First-principles data

PH3 on an unpassivated Ge(100) wafer surface, p(2×2) with buckled dimers, intact molecule, surface coverage 0.78 nm^-2 by r²SCAN+rVV10 → shortest bond length between an P atom of the adsorbate and an Ge atom of the surface 2.39 Å, largest change in phosphorus-hydrogen bond length on adsorption -0.010 Å